Calculated properties

According to GAM, a (100) slab of Pd2Zn5 (thickness ~13 Å, Hg replacing the outermost Zn atoms) has a calculated band-gap energy of 0.0 eV.
At the HISS level, the (010) La2SnO5 surface (Pbam, orthorhombic) (film 9.7 angstroms in thickness) shows a calculated band-gap energy of 4.4 eV.
At the DFT (PBEsol) level, Cu2HgGeSTe3 (Cm, monoclinic) shows a calculated band-gap energy of 0.0 eV.
At the HSE12 level, a (110) slab of HfPtPb (thickness ~11 Å, Ge replacing the outermost Pb atoms) shows a calculated band-gap energy of 0.0 eV.
According to HSE06 hybrid DFT, the (110) Sc2InAlN4 surface (P4/mmm, tetragonal) (film 8.9 angstroms in thickness) has a calculated band-gap energy of 1.5 eV.
According to DFT (PBEsol), the (110) Ti3CrRu4 surface (P4/mmm, tetragonal) (film 4.3 angstroms in thickness) has a calculated band-gap energy of 0.0 eV.
At the HSE12s level, the (110) surface of Fe4Ge (I4/m) (8.7 Å film) shows a calculated band-gap energy of 0.0 eV.
According to vdW-DF-C09, the (110) FeCo5 surface (P4/mmm, tetragonal) (film 6.9 angstroms in thickness) has a calculated band-gap energy of 0.0 eV.
At the vdW-DF-cx level, the (110) MoRh3Al2 surface (P4/mmm, tetragonal) (film 6.1 angstroms in thickness) shows a calculated band-gap energy of 0.0 eV.
At the HSE12s level, the (110) surface of MoRuAl (I4mm) (6.2 Å film) shows a calculated band-gap energy of 0.0 eV.
At the GLLB-SC level, ZnGeS3 (R-3, rhombohedral) shows a calculated band-gap energy of 1.9 eV.
According to HISS, Hf3CoGe2 (Pnma, orthorhombic) has a calculated band-gap energy of 0.0 eV.
According to DFT-LDA, LiNbSe3 (R-3, rhombohedral) has a calculated band-gap energy of 0.6 eV.
At the r2SCAN meta-GGA level, Ir4CuNi3 (Fmm2, orthorhombic) shows a calculated band-gap energy of 0.0 eV.
At the r2SCAN meta-GGA level, a (110) slab of Sc5GeS4 (thickness ≈ 12 Å, indexed as {210} in the underlying cubic cell, Y substituted for the outermost Sc) shows a calculated band-gap energy of 0.0 eV.
At the HSE03 level, TaIr2 (I4_1/amd, tetragonal) shows a calculated band-gap energy of 0.0 eV.
At the HSE06 hybrid DFT level, the (010) Sc4BBr3Cl2 surface (C2/m, monoclinic) (film 7.2 angstroms in thickness) (remark: doubtful) shows a calculated band-gap energy of 0.3 eV.
According to mBEEF, TeSe2O6 (P2_1/c, monoclinic) has a calculated band-gap energy of 2.0 eV.
According to HSE06 hybrid DFT, the (10-11) Co2Sb3 surface (R-3c, rhombohedral) (film 5.2 angstroms in thickness) has a calculated band-gap energy of 0.0 eV.
At the r2SCAN meta-GGA level, the (001) YCo2In surface (Pmma, orthorhombic) (film 21.2 angstroms in thickness) shows a calculated band-gap energy of 0.0 eV.
According to HSE06 hybrid DFT, the (100) GaAl4AsSb4 surface (Imm2, orthorhombic) (film 6.4 angstroms in thickness) has a calculated band-gap energy of 0.6 eV.
According to r2SCAN meta-GGA, a (11-20) slab of BaLaAu4 (ca. 7 Å thick, in the ordered crystal's own setting) has a calculated band-gap energy of 0.0 eV.
According to HSE06 hybrid DFT, the (11-20) ordered Mg0.5Cd0.5Te surface (R3m, rhombohedral) (film 4.6 angstroms in thickness) has a calculated band-gap energy of 3.2 eV.
According to PBEsol+DMFT, the (101) surface of LaCoSb2 (P4/nmm) (4.0 Å film) has a calculated band-gap energy of 0.0 eV.